When Cr-site Ti in tetragonal Cr2Pt9Cu in P4/mmm (1 in 8) is calculated with PBEsol, the lattice constant a is 3.860 Å, the lattice constant c is 11.55 Å, the mean distance from the doped site to its 12 nearest neighbours is 2.727 Å and the change in volume per atom is 0.306 %.

When Cd-site Hg in zinc-blende CdSe in F-43m (1 in 16) is calculated with r2SCAN, the lattice constant a is 6.137 Å, the mean distance from the doped site to its 4 nearest neighbours is 2.678 Å and the change in volume per atom is 0.168 %.

When P substituting for S in HgCdSTe in R3m (1 in 7) is calculated with r2SCAN, the lattice constant a is 4.384 Å, the lattice constant c is 21.88 Å, the mean distance from the doped site to its 4 nearest neighbours is 2.483 Å and the change in volume per atom is -0.661 %.

We ran r2SCAN+D3(BJ) on I-site Br (2-fold site) in triclinic PoI4 in P-1 (1 in 24) and found that its lattice constant a is 7.401 Å, its lattice constant b is 8.067 Å, its lattice constant c is 8.083 Å, its mean distance from the doped site to its 2 nearest neighbours is 2.975 Å and its change in volume per atom is -0.648 %.

We ran PBEsol on vanadium-site Fe in L10 VRh (1 in 16) and found that its lattice constant a is 2.693 Å, its lattice constant c is 3.617 Å, its mean distance from the doped site to its 12 nearest neighbours is 2.597 Å and its change in volume per atom is -0.515 %.

When tetragonal ScV4Al8 in I4/mmm is calculated with r2SCAN, the lattice constant a is 8.960 Å and the lattice constant c is 5.206 Å.

When As substituting for S (next to 4 Zn) in MgZn2S3 in I-4m2 (3.7% As) is calculated with r2SCAN, the lattice constant a is 3.893 Å, the lattice constant c is 16.39 Å, the mean distance from the doped site to its 4 nearest neighbours is 2.420 Å and the change in volume per atom is 0.643 %.

We ran r2SCAN on tetragonal NbGeAs in P4/nmm and found that its lattice constant a is 3.586 Å, its lattice constant c is 7.944 Å, its density is 7.818 g/cm³, its mean distance to the nearest neighbour is 2.667 Å and its shortest distance between two atoms is 2.536 Å.

We ran r2SCAN on tetragonal FePtNi2 in P4/mmm and found that its lattice constant a is 3.660 Å and its lattice constant c is 3.660 Å.

We ran r2SCAN on rhombohedral AgCl in R3m and found that its lattice constant a is 4.312 Å, its lattice constant c is 29.86 Å, its density is 4.454 g/cm³, its mean distance to the nearest neighbour is 2.581 Å and its shortest distance between two atoms is 2.579 Å. When AgCl (chlorargyrite, Fm-3m) is measured, the density is 5.571 g/cm³ (X-ray).

We ran r2SCAN on monoclinic PbIn2O4 in C2/m and found that its lattice constant a is 6.472 Å, its lattice constant b is 3.737 Å, its lattice constant c is 9.589 Å, its density is 7.359 g/cm³, its mean distance to the nearest neighbour is 2.130 Å and its mean distance from Pb to its 6 nearest neighbours is 2.543 Å.

We ran r2SCAN on tetragonal La2IrPd in P4/mmm and found that its lattice constant a is 3.618 Å, its lattice constant c is 7.299 Å, its density is 10.02 g/cm³, its mean distance to the nearest neighbour is 3.115 Å and its shortest distance between two atoms is 3.087 Å.

When Fe substituting for Ti in α-Ti in P63/mmc (1 in 36) is calculated with r2SCAN, the lattice constant a is 2.924 Å, the lattice constant c is 4.636 Å, the mean distance from the doped site to its 12 nearest neighbours is 2.861 Å and the change in volume per atom is -0.838 %.

When Al-site Fe (site 2 of 3) in monoclinic In5Al3As8 in Cm (1 in 6) is calculated with r2SCAN, the lattice constant a is 27.48 Å, the lattice constant b is 4.203 Å, the lattice constant c is 7.279 Å, the mean distance from the doped site to its 4 nearest neighbours is 2.459 Å and the change in volume per atom is -0.111 %.

We ran HSE06 on an isolated sheet of ZrW2O8 and found that its lattice constant a is 5.911 Å and its height between the outermost atoms is 6.921 Å.

When Rh-site Ir in monoclinic Sr2Rh2Ga3 in C2/m (1 in 8) is calculated with r2SCAN (remark: doubtful: the cells may differ in a second way, such as a distortion that only some of them made, so their differences needn't come from the stated change), the lattice constant a is 11.13 Å, the lattice constant b is 3.975 Å and the lattice constant c is 7.674 Å.

We ran r2SCAN on Ni substituting for Sc in rock-salt ScS in Fm-3m (1 in 16) and found that its lattice constant a is 5.224 Å, its mean distance from the doped site to its 6 nearest neighbours is 2.433 Å and its change in volume per atom is 0.371 %.

When Ba-site Sr (9-fold site) in tetragonal Ba3Hf2O7 in I4/mmm (1 in 6) is calculated with r2SCAN, the lattice constant a is 4.152 Å, the lattice constant c is 21.60 Å, the mean distance from the doped site to its 9 nearest neighbours is 2.829 Å and the change in volume per atom is -1.232 %.

We ran r2SCAN on rhombohedral GaAl3P2As2 in R3m and found that its lattice constant a is 3.940 Å and its lattice constant c is 38.64 Å.

When hexagonal VS in P-6m2 is calculated with PBEsol, the lattice constant a is 3.107 Å, the lattice constant c is 3.044 Å, the density is 5.414 g/cm³, the mean distance to the nearest neighbour is 2.353 Å and the shortest distance between two atoms is 2.353 Å. Experimentally, VS (phase not stated) has a density of 4.89 g/cm³ (specific gravity).

We ran r2SCAN on C-site S (6-fold site) in trigonal Nb2VCN2 in P3m1 (1 in 8) and found that its lattice constant a is 2.964 Å, its lattice constant c is 16.30 Å, its mean distance from the doped site to its 6 nearest neighbours is 2.346 Å and its change in volume per atom is 1.794 %.

When P-site Ir in orthorhombic Ag3PS4 in Pmn21 (1 in 4) is calculated with HSE06, the lattice constant a is 7.819 Å, the lattice constant b is 6.890 Å, the lattice constant c is 6.599 Å, the mean distance from the doped site to its 4 nearest neighbours is 2.201 Å and the change in volume per atom is 1.036 %.

When Ru substituting for Rh in V5RhSi2 in P-4m2 (1 in 4) is calculated with r2SCAN, the lattice constant a is 4.644 Å, the lattice constant c is 4.723 Å, the mean distance from the doped site to its 14 nearest neighbours is 2.714 Å and the change in volume per atom is -0.115 %.

We ran r2SCAN on triclinic In7P6Sb in P1 and found that its lattice constant a is 4.242 Å, its lattice constant b is 7.340 Å and its lattice constant c is 12.71 Å.